Nd4S3Br6 in C2/c by r2SCAN and r2SCAN+rVV10 => total (electronic + ionic) dielectric constant 17.0
F6InSbV in P3 by r2SCAN+U+rVV10 and HSE06 => total (electronic + ionic) dielectric constant 16.2
CaP2 in P2_1/c by r2SCAN meta-GGA => total (electronic + ionic) dielectric constant 16.6
BiHfO6Sb in P-31c by r2SCAN meta-GGA => total (electronic + ionic) dielectric constant 34.5
Fe2O9S2 in C2/m by r2SCAN+U and HSE06 => total (electronic + ionic) dielectric constant 9.2
AlMgRhTi in F-43m by r2SCAN meta-GGA => total (electronic + ionic) dielectric constant 39.8
Bi3InSe6 in Cmc2_1 by r2SCAN and r2SCAN+rVV10 => total (electronic + ionic) dielectric constant 131.0
MgO5V2 in Cmcm by PBEsol+U => total (electronic + ionic) dielectric constant 7.9